Q: What does r²SCAN+U give for Tl<sub>2</sub>MnPuCl<sub>8</sub> (P-1, triclinic)?
A: The 6s orbital population per Tl atom (occupied states) is 2.0, the band center ε_6s − E<sub>VBM</sub> of occupied Tl states is -3.19 eV, the 6p orbital population per Tl atom (occupied states) is 0.7, the 3d orbital population per Mn atom (occupied states) is 5.2, the band center ε_3d − E<sub>VBM</sub> of occupied Mn states is -2.98 eV and the 6d orbital population per Pu atom (occupied states) is 2.2.

Task: estimate the DFT-r2SCAN result for LaPt<sub>2</sub>GaGe (P4/nmm, tetragonal).
Answer: 5d orbital population per La atom (occupied states) 2.1, band center ε_5d − E<sub>F</sub> of occupied La states -2.72 eV, 4f orbital population per La atom (occupied states) 0.2, band center ε_4f − E<sub>F</sub> of occupied La states -2.13 eV, 5d orbital population per Pt atom (occupied states) 8.9 and band center ε_5d − E<sub>F</sub> of occupied Pt states -3.68 eV

Task: estimate the r²SCAN+U result for K<sub>2</sub>Li<sub>2</sub>PuO<sub>4</sub> (C2/m, monoclinic).
Answer: 2p orbital population per O atom (occupied states) 5.0 and band center ε_2p − E<sub>VBM</sub> of occupied O states -2.41 eV

Q: What does r²SCAN+U give for Np<sub>2</sub>O<sub>2</sub>Cl<sub>4</sub>F (C2/m, monoclinic)?
A: The 3p orbital population per Cl atom (occupied states) is 5.3, the band center ε_3p − E<sub>VBM</sub> of occupied Cl states is -1.54 eV, the 2p orbital population per F atom (occupied states) is 5.4 and the band center ε_2p − E<sub>VBM</sub> of occupied F states is -4.14 eV.

Q: What does DFT-r2SCAN give for Mg<sub>3</sub>CuGe<sub>2</sub> (Pnma, orthorhombic)?
A: The 3d orbital population per Cu atom (occupied states) is 9.8, the band center ε_3d − E<sub>F</sub> of occupied Cu states is -3.69 eV, the 4s orbital population per Ge atom (occupied states) is 1.7, the band center ε_4s − E<sub>F</sub> of occupied Ge states is -8.54 eV, the 4p orbital population per Ge atom (occupied states) is 4.1 and the band center ε_4p − E<sub>F</sub> of occupied Ge states is -2.61 eV.

Task: estimate the DFT-r2SCAN result for HgCd<sub>2</sub>O<sub>2</sub>Cl<sub>2</sub> (C2/m, monoclinic).
Answer: 5d orbital population per Hg atom (occupied states) 9.7, band center ε_5d − E<sub>VBM</sub> of occupied Hg states -5.51 eV, 4d orbital population per Cd atom (occupied states) 10, band center ε_4d − E<sub>VBM</sub> of occupied Cd states -6.52 eV, 2p orbital population per O atom (occupied states) 5.2 and band center ε_2p − E<sub>VBM</sub> of occupied O states -2.00 eV

Task: estimate the DFT-r2SCAN result for Pd<sub>6</sub>Bi (R-3m, rhombohedral).
Answer: 4d orbital population per Pd atom (occupied states) 9.3, band center ε_4d − E<sub>F</sub> of occupied Pd states -2.46 eV, 6s orbital population per Bi atom (occupied states) 1.7, band center ε_6s − E<sub>F</sub> of occupied Bi states -11.60 eV, 6p orbital population per Bi atom (occupied states) 3.0 and band center ε_6p − E<sub>F</sub> of occupied Bi states -4.47 eV

Q: What does DFT-r2SCAN give for YCuGa3 (I4mm)?
A: The 4p orbital population per Ga atom (occupied states) is 2.3 and the band center ε_4p − E<sub>F</sub> of occupied Ga states is -3.62 eV.

Q: What does DFT-r2SCAN give for Co3AuSi6 (R-3m)?
A: The 3d orbital population per Co atom (occupied states) is 8.1, the band center ε_3d − E<sub>F</sub> of occupied Co states is -2.18 eV, the 5d orbital population per Au atom (occupied states) is 9.6, the band center ε_5d − E<sub>F</sub> of occupied Au states is -4.91 eV, the 3p orbital population per Si atom (occupied states) is 2.8 and the band center ε_3p − E<sub>F</sub> of occupied Si states is -4.41 eV.

Q: What does DFT-r2SCAN give for Sc2Ru2Ga (Immm)?
A: The 3d orbital population per Sc atom (occupied states) is 1.7, the band center ε_3d − E<sub>F</sub> of occupied Sc states is -2.05 eV, the 4d orbital population per Ru atom (occupied states) is 7.5, the band center ε_4d − E<sub>F</sub> of occupied Ru states is -2.23 eV, the 4s orbital population per Ga atom (occupied states) is 1.2 and the band center ε_4s − E<sub>F</sub> of occupied Ga states is -6.97 eV.

Task: estimate the DFT-r2SCAN result for Rh8InSb2 (Immm).
Answer: 4d orbital population per Rh atom (occupied states) 8.3, band center ε_4d − E<sub>F</sub> of occupied Rh states -2.42 eV, 5s orbital population per In atom (occupied states) 1.1, band center ε_5s − E<sub>F</sub> of occupied In states -6.62 eV, 5p orbital population per In atom (occupied states) 2.1 and band center ε_5p − E<sub>F</sub> of occupied In states -3.60 eV

Q: What does r²SCAN+rVV10 give for Cs2SbHCl6 (Cm)?
A: The 5p orbital population per Cs atom (occupied states) is 6.0, the band center ε_5p − E<sub>VBM</sub> of occupied Cs states is -7.13 eV, the 5s orbital population per Sb atom (occupied states) is 1.9, the band center ε_5s − E<sub>VBM</sub> of occupied Sb states is -7.23 eV, the 5p orbital population per Sb atom (occupied states) is 2.0 and the 1s orbital population per H atom (occupied states) is 0.5.